Calculated properties

| Compound | Case | Method | Remark | Result |
|---|---|---|---|---|
| N on O's site with added H near the interface of amorphous Al2O3 on amorphous In3GaZn2O8 | 6.9 Å into the amorphous In3GaZn2O8 from interface 1 | r2SCAN meta-GGA | one site in one model; a metastable level in HSE06; the glass itself may hold the carrier; includes a wider rearrangement of the stack; its depth differs with its charge; the same calculation in HSE06 missed its lab check | (+3/+2) charge transition level above the VBM of amorphous In3GaZn2O8 0.64 eV |
| substitutional N on an O site near the amorphous HfO2/amorphous In3GaZn2O8 interface | within non-crystalline In3GaZn2O8, 2.6 Å from interface no. 1 | TASK | one site in one model; a metastable level in HSE06; the glass itself may hold the carrier; includes a wider rearrangement of the stack; its depth differs with its charge; the same calculation in HSE06 missed its lab check | (+4/+3) charge transition level above the VBM of amorphous In3GaZn2O8 1.12 eV; (+3/+2) charge transition level above the VBM of amorphous In3GaZn2O8 1.14 eV |